the elementary step CH3CO* + * → CH3* + CO* on Mo(110) was studied in harmonic transition-state theory on rev-vdW-DF2 (remark: this method missed its lab check on barriers), where its log10 kf(200 °C) in s⁻¹ equals -0.6, its log10 kf(300 °C) in s⁻¹ equals 1.9, its log10 kf(400 °C) in s⁻¹ equals 3.6 and its common logarithm of the rate constant of the back reaction in s⁻¹ per site, at 300 °C and unit coverages equals 0.5. the elementary step NCCN* + * → CCN* + N* on Ru(0001) was studied in harmonic transition-state theory on RPBE//rev-vdW-DF2, where its log10 kf(200 °C) in s⁻¹ equals 8.0, its log10 kf(300 °C) in s⁻¹ equals 8.9, its log10 kf(400 °C) in s⁻¹ equals 9.5 and its common logarithm of the rate constant of the back reaction in s⁻¹ per site, at 300 °C and unit coverages equals -3.0.